Computed values

Sn5Ge4Si7 [Pm]
functional: HSE06
calculated E_gap: 0.00 eV